Computed values

LAK on r2SCAN geometries predicts that a Zn atom (with a share of the trapped electrons; neighbours O at 2.00, 2.07 and 2.21 Å; nearest metal Zn at 2.49 Å; 4.1 Å from the defect) at interstitial H (charge -1; as a hydroxyl; nearest metals Ga at 2.4 Å, Zn at 2.5 Å, Zn at 2.5 Å, Zn at 2.9 Å and Ga at 3.1 Å) in InGaZnO4 in a low-density amorphous state at 5.53 g/cm³ (remark: such values missed their lab check; a learned potential made the glass; it may ionize in a larger cell; metals trap two of the electrons, and in HSE06 such forms are almost never as stable as charge +1; includes a lasting rearrangement of the glass) has a quadrupole coupling C_Q of ⁶⁷Zn of 22.0 MHz and a field-gradient asymmetry η of 0.54.
transition-state theory on r2SCAN+rVV10 predicts that the reaction O-H* + butanal → O-(butanal·H)* on amorphous MoO3 with 4.1 OH/nm² (model of the native oxide on Mo) (1.46 nm² cell, gas at 10 Pa) (remark: this method missed its lab check on sticking probabilities; an upper limit; from a constrained structure, not a true saddle; one patch of a glass that a learned potential made; with estimated vibrations) has a Arrhenius activation energy of the reaction from the adsorbed state (250 °C) of 0.54 eV, a log10 of the prefactor of the reaction from the adsorbed state in s⁻¹ (250 °C) of 11.8, a log10 of the rate constant of the reaction from the adsorbed state in s⁻¹ (250 °C) of 6.6, a log10 of the reverse rate constant in s⁻¹ (250 °C) of 6.9 and a log10 of the forward rate per site in s⁻¹, ignoring the reverse reaction (250 °C) of 2.5.